DFT results

| compound | system | functional | remark | mean overall electron spin resonance rms line width due to In, Ga and H hyperfine structure across 24 sites [mT] | minimum standard deviation of the full EPR spectrum due to In, Ga and H hyperfine coupling among 24 sites [mT] | σ of the entire EPR pattern (In, Ga and H hfs), max of 24 sites [mT] | 1σ dispersion across 24 sites of the root-mean-square width of the complete electron paramagnetic resonance spectrum from In, Ga and H hyperfine couplings [mT] |
|---|---|---|---|---|---|---|---|
| a-Ga-Zn-O (cation ratio Ga:Zn = 1:2) | O vacancy holding one H (charge 0; with one electron trapped on metals) | r2SCAN | not checked against measurements; a learned potential made the glass; such forms are almost never the stable ones; some sites may ionize in a larger cell; some sites aren't minima in HSE06 | 60.8 | 1.7 | 128.3 | 45.2 |